Calculated properties

formula  space group  method  result
CdTi2C  R3m  rev-vdW-DF2  density of states within about 0.2 eV of the Fermi level 0.650 states/eV per atom; mean Fermi velocity 2.877 10⁵ m/s
Hg3STe2  Cc  PET-MAD-S 1.6 (machine-learned potential)  bulk modulus 43 GPa